DFT results

PBEsol run on LiYbS₂ (lithium ytterbium sulfide) (R-3m, No. 166), Te-on-S substitution, 1 of 14 replaced finished: average DOS within approximately ±0.4 eV of the Fermi level = 3.003 states/eV per atom
r2SCAN+rVV10 run on V₂NbMoTe₈ (Pmm2, No. 25), Hf-on-vanadium substitution (site 1 of 2), 1 of 4 replaced finished: average DOS within approximately ±0.4 eV of the Fermi level = 0.489 states/eV per atom, spin polarization around the Fermi energy = 9.01 %, M_tot per cell = 5.08 μ_B, highest spin moment of any atom = 1.499 μ_B